Simulation summary

BaSrNiAsO$_{6}$ (P4/nmm) by DFT-PBEsol => density 6.538 g/cm³, mean distance to the nearest neighbour 2.055 Å, lattice constant a 5.472 Å, lattice constant c 7.712 Å